Simulation summary

Mn2FeCo (Immm), (010) surface, 3.9 Å film by DFT-PBEsol (remark: doubtful) → electronic DOS in a window of about ±0.2 eV centered on the Fermi energy 1.466 states/eV per atom, degree of spin polarisation around EF -19.93 %, largest local spin magnetic moment μ_spin 2.617 μ_B